| formula | space group | case | theory | result | observed |
|---|---|---|---|---|---|
| KRuP | No. 129 | - | r2SCAN+rVV10 | density 3.50 g/cm³; energy above competing phases -51 meV/atom; cohesive energy 4.36 eV/atom; states at Fermi level 0.34 per eV per atom | - |
| NiPt2Te2 | No. 15 | - | r2SCAN+rVV10 | density 12.77 g/cm³; cohesive energy 4.60 eV/atom; states at Fermi level 0.424 per eV per atom | - |
| Ca3ZnMnO6 | No. 167 | - | r²SCAN | density 4.41 g/cm³; energy above competing phases -1 meV/atom; cohesive energy 5.22 eV/atom | - |
| ErBiO3 | No. 73 | - | HSE06 | density 8.98 g/cm³; energy above competing phases 79 meV/atom | - |
| ErWC2 | No. 166 | - | r²SCAN | density 12.77 g/cm³; states at Fermi level 0.419 per eV per atom | - |
| Cs2Li3GaO4 | No. 72 | - | r²SCAN | density 4.68 g/cm³; energy above competing phases -26 meV/atom; cohesive energy 3.93 eV/atom | - |
| Y2Ir2Ga | No. 71 | - | PBEsol | density 10.69 g/cm³; states at Fermi level 0.55 per eV per atom | - |
| Zr2GaSi | No. 38 | - | r²SCAN | density 6.31 g/cm³; energy above competing phases 8 meV/atom; cohesive energy 5.59 eV/atom; states at Fermi level 0.41 per eV per atom | - |
| cotunnite HfO2 | No. 62 | - | r²SCAN | density 11.76 g/cm³; energy above competing phases 116 meV/atom; cohesive energy 7.70 eV/atom | HfO2 (phase not stated): density = 10.2 g/cm³, cohesive energy = 7.98 eV per atom (atomization enthalpy at 298 K, from measured heats, thermochemical cycle) |
| BiNiO(AsO4) | P-1 | - | r2SCAN+U+rVV10 | density 6.85 g/cm³; energy above competing phases 3 meV/atom | - |
| CoO2 | No. 58 | - | r2SCAN+U | density 6.03 g/cm³; energy above competing phases 128 meV/atom; states at Fermi level 0.02 per eV per atom | - |
| LaSeS | No. 14 | - | r²SCAN | density 5.62 g/cm³; energy above competing phases -15 meV/atom; cohesive energy 5.24 eV/atom | - |
| Ba15CaCu8O24 | No. 5 | - | HSE06 | density 6.19 g/cm³; energy above competing phases 15 meV/atom | - |
| MgSb2Te4 | No. 166 | - | r2SCAN+rVV10 | density 5.90 g/cm³; energy above competing phases 18 meV/atom; cohesive energy 2.84 eV/atom | - |
| HfFeAs | No. 62 | - | r²SCAN | density 11.04 g/cm³; energy above competing phases 103 meV/atom; cohesive energy 5.30 eV/atom; states at Fermi level 0.39 per eV per atom | - |
| alpha-NiMoO4 | No. 12 | - | r²SCAN | density 4.99 g/cm³; energy above competing phases -69 meV/atom; cohesive energy 5.45 eV/atom | - |
| MgCuZn | No. 74 | - | r²SCAN | density 5.72 g/cm³; energy above competing phases -19 meV/atom; cohesive energy 2.57 eV/atom; states at Fermi level 0.23 per eV per atom | - |
| CuHg2AlTe4 | Pmn21 | - | r2SCAN+rVV10 | density 6.80 g/cm³; energy above competing phases 7 meV/atom; cohesive energy 2.69 eV/atom | - |
| Sr2CuO3 | Immm | - | r2SCAN+U+rVV10 | density 5.54 g/cm³; energy above competing phases -37 meV/atom | - |
| Y6WO12 | No. 148 | - | r2SCAN+rVV10 | density 5.94 g/cm³; energy above competing phases -10 meV/atom; cohesive energy 7.29 eV/atom | Y6WO12 (Fm-3m): density = 6000 kg/m³ |
| Cr8Ti7SnF48 | No. 139 | - | r2SCAN+U | density 2.95 g/cm³; energy above competing phases 89 meV/atom | - |
| Ta3Tc | No. 123 | - | r²SCAN | density 15.70 g/cm³; energy above competing phases 17 meV/atom; cohesive energy 7.85 eV/atom; states at Fermi level 0.56 per eV per atom | - |
| SnGeTe2 | No. 6 | - | r²SCAN | density 5.97 g/cm³; energy above competing phases 36 meV/atom; cohesive energy 3.05 eV/atom | - |
| Zr2Al3 | No. 43 | - | r²SCAN | density 4.70 g/cm³; energy above competing phases 8 meV/atom; cohesive energy 5.00 eV/atom; states at Fermi level 0.49 per eV per atom | density = 4.7 g/cm³ (X-ray density) |
| Hf32BC32 | No. 215 | spin polarization neglected | r²SCAN | density 12.59 g/cm³; cohesive energy 8.00 eV/atom; states at Fermi level 0.178 per eV per atom | - |
| orthorhombic LaYO3 | Pnma | - | r2SCAN+rVV10 | density 6.05 g/cm³; energy above competing phases 12 meV/atom; cohesive energy 7.24 eV/atom | - |
| Zr3Al2 | No. 127 | - | r²SCAN | density 5.30 g/cm³; cohesive energy 5.29 eV/atom; states at Fermi level 0.971 per eV per atom | Zr3Al2 (P42/mnm): density = 5.34 g/cm³ (X-ray density) |
| NiMo6Te8 | P1 | - | r²SCAN | density 7.42 g/cm³; energy above competing phases -2 meV/atom; cohesive energy 4.06 eV/atom; states at Fermi level 0.23 per eV per atom | - |
| NaAuTe | Cmcm | no spin | r2SCAN+rVV10 | density 6.84 g/cm³; cohesive energy 3.03 eV/atom | - |
| MgIrSn | No. 216 | - | r²SCAN | density 9.18 g/cm³; energy above competing phases 11 meV/atom; cohesive energy 4.43 eV/atom; states at Fermi level 0.49 per eV per atom | - |
| MnB4 | No. 58 | spin polarization neglected | r²SCAN | density 4.55 g/cm³; cohesive energy 5.81 eV/atom; states at Fermi level 0.411 per eV per atom | MnB4 (C2/m): density = 4.45 g/cm³ (X-ray density) |
| LaRhPdGe2 | I-4m2 | - | r²SCAN | density 8.58 g/cm³; energy above competing phases 53 meV/atom; cohesive energy 5.11 eV/atom; states at Fermi level 0.84 per eV per atom | - |